Within r2SCAN, Ba$_2$ZnGa$_3$Ge$_4$ in P$\bar{4}$m2 is found to have a reflectance (λ = 450 nm) of 59 %, a reflectance (λ = 550 nm) of 55 %, a reflectance (λ = 633 nm) of 54 % and a reflectance (λ = 650 nm) of 54 %.
SrAgGe in P$\bar{6}$m2 was studied in r2SCAN, where its reflectance (λ = 450 nm) equals 48 %, its reflectance (λ = 550 nm) equals 43 %, its reflectance (λ = 633 nm) equals 53 % and its reflectance (λ = 650 nm) equals 52 %.